{"formula": "GeSn3O8", "sg": "C2/m, #12", "xc": "HSE03", "calculated direct band gap [eV]": 2.097}